Simulation summary

## Cu3Ag3In2 (space group R-3m), +1.5% biaxial strain in the (10-10) plane
PBEsol results
calculated E_gap: 0.00 eV

## InNb3O9 (space group P6mm), lattice fixed to that of W3InO9
PBEsol results
calculated E_gap: 0.00 eV

## BaScB2O6 (space group R-3), -1% uniaxial strain along [1-100]
r2SCAN-L results
calculated E_gap: 0.00 eV

## InAlS2 (space group R3m), lattice fixed to that of ScInS2
HSE06 results
remark: doubtful: a control may not isolate what it is meant to, or may not be quite as described
calculated E_gap: 0.89 eV

## InAl2As3 (space group Imm2), +2% uniaxial strain along [001], other dimensions held
HSE06@PBE results
calculated E_gap: 1.63 eV

## Hf3SSe3Te2 (space group Cm), +1.6% biaxial strain in the (100) plane
MGGAC results
calculated E_gap: 0.57 eV

## MoW5Nb (space group Fmm2), (010)-plane biaxial strain: -2%
r²SCAN results
calculated E_gap: 0.00 eV

## V2Se (space group P4/nmm), +2.4% uniaxial strain along [001], other dimensions held
TPSS results
calculated E_gap: 0.00 eV

## Zn4Ru2Y3 (space group C2/m)
HSEsol results
calculated E_gap: 0.00 eV

## TiSeS4 (space group P2/m), biaxially strained by -3.6% in the (100) plane, cell otherwise fixed
r2SCAN0 results
calculated E_gap: 1.69 eV

## Sr2PdLi (space group P4/mmm)
r²SCAN results
calculated E_gap: 0.00 eV

## TlBa2PCl2 (space group P-6m2), under uniaxial strain of -2.25% in the [1-100] direction, other dimensions fixed
PBE0@PBE results
calculated E_gap: 2.03 eV

## Ca2GaSe4 (space group P21/c), on the lattice of Ba2GaSe4
HSE06 results
calculated E_gap: 2.41 eV

## UNa2F8 (space group I4/mmm)
HSE06 results
calculated E_gap: 4.88 eV

## SiSn (space group P3m1)
B3LYP results
remark: doubtful: the k-mesh, or the interpolation on it, may be too coarse
calculated E_gap: 1.43 eV

## Al7P6Sb (space group Cm)
GW (G0W0 from HSE06) results
calculated E_gap: 1.51 eV

## ScZrTaO6 (space group P-31c), on the lattice of ScTiTaO6
DD-r2SCANH results
calculated E_gap: 5.73 eV

## CSe2 (space group Pna21)
HSE06 results
calculated E_gap: 2.96 eV

## AgRh2Fe (space group P4/mmm)
PBEsol+DMFT results
remark: not the ground state
calculated E_gap: 0.00 eV

## RbCsF4 (space group P4/mmm)
HSE06 results
calculated E_gap: 0.00 eV

## PdZrSi3 (space group P2/m)
HSE03 results
calculated E_gap: 0.00 eV

## PtVMn4C2 (space group Immm)
r²SCAN results
calculated E_gap: 0.00 eV

## GeSe3 (space group P21/m)
HSEsol results
calculated E_gap: 0.18 eV
observed: GeSe3 (amorphous): optical gap 2.04 eV (film, evaporated, as-deposited, Tauc plot)

## AlIn2PAs2 (space group P3m1), under 1.5 GPa pressure
HSE06 results
calculated E_gap: 1.33 eV